## Pd3Au4 in Immm
r2SCAN+SOC results
mean density of states in a window of roughly ±0.4 eV centred on EF: 0.635 states/eV per atom

## ScGeTe3, freestanding sheet
r2SCAN+SOC results
mean density of states in a window of roughly ±0.4 eV centred on EF: 0.390 states/eV per atom

## RhCoNiAl3 in P4mm, Pt substituting for Rh, 1 in 4
SCAN+rVV10 results
mean density of states in a window of roughly ±0.4 eV centred on EF: 0.314 states/eV per atom
spin polarization near the Fermi level: 10.43 %
largest atomic spin magnetic moment: 0.938 Bohr magnetons

## CaPt3B in P-6m2, Ga replacing B (GaB), 1 in 6
HSE06 results
mean density of states in a window of roughly ±0.4 eV centred on EF: 0.167 states/eV per atom

## La5CuBi3 in P63/mcm, Ag substituting for Cu, 1 in 4
BLYP results
mean density of states in a window of roughly ±0.4 eV centred on EF: 1.081 states/eV per atom

## Sc6GeAs2Te3 in P-1
r2SCAN+SOC results
mean density of states in a window of roughly ±0.4 eV centred on EF: 0.382 states/eV per atom

## Cu3Au-type MnNi3, Au replacing Mn (AuMn), 1 in 8
PBEsol results
mean density of states in a window of roughly ±0.4 eV centred on EF: 1.247 states/eV per atom
spin polarization near the Fermi level: 9.35 %
total spin magnetic moment of the cell: 32.2 Bohr magnetons
largest atomic spin magnetic moment: 3.098 Bohr magnetons

## CaYPd4In2 in P-6m2
PBEsol results
mean density of states in a window of roughly ±0.4 eV centred on EF: 0.500 states/eV per atom

## ScHfIrCu in F-43m
HSE06 results
mean density of states in a window of roughly ±0.4 eV centred on EF: 0.499 states/eV per atom

## Pt2PdSi4 in R-3m
r2SCAN+rVV10+SOC results
mean density of states in a window of roughly ±0.4 eV centred on EF: 0.291 states/eV per atom

## Ti2TlC MAX phase, N replacing C (NC), 1 in 8
HSE06 results
mean density of states in a window of roughly ±0.4 eV centred on EF: 0.243 states/eV per atom

## La6PSb5 in C2/m
PBEsol results
mean density of states in a window of roughly ±0.4 eV centred on EF: 0.225 states/eV per atom
G_Hill: 32.59 GPa
modulus of elasticity (Hill average): 82.71 GPa
ν (Hill average): 0.269
longitudinal acoustic velocity (polycrystalline average): 4.046 km s⁻¹
transverse elastic wave velocity in the polycrystal: 2.274 km s⁻¹